Crystal & Space group & Method & Remark & Magnetic moment [μB per atom] \\
\hline
NaBO2 & I-42d & r2SCAN & - & 0.00 \\
MnTi2Cl6 & P-3m1 & r2SCAN+U+rVV10 & - & 0.00 \\
NaLaTc2O6 & Pmc21 & r2SCAN+rVV10 & - & 0.00 \\
NdBr2F & P6_3/mmc & r2SCAN+rVV10 & 4f moments left out & 0.00 \\
Mn2Mo3O8 & P63mc & r2SCAN+U & - & 0.00 \\
NiSeS & P2_13 & r2SCAN & - & 0.00 \\
Ni2Mn5O12 & C2/m & PBE & - & 0.26 \\
Mg2SiSe4 & I-4 & r2SCAN+rVV10 & - & 0.00 \\
Li2ZnBO2(BO3) & Cmc2_1 & r2SCAN & - & 0.00 \\
RaAg2SnSe4 & I222 & r2SCAN+rVV10 & - & 0.00 \\
SbTeI & Pnma & optB86b-vdW & - & 0.00 \\
Li2BaZn2O4 & C2/m & r2SCAN & - & 0.00 \\
Ni4CuZn3 & P4/mmm & r2SCAN & - & 0.00 \\
Na2AgCl3 & I4/mmm & r2SCAN+rVV10 & - & 0.00 \\
ordered W0.5Mo0.5O3 & R3m & HSE06 & - & 0.00 \\
Li3FeF6 & R-3 & r2SCAN+U & - & 0.00 \\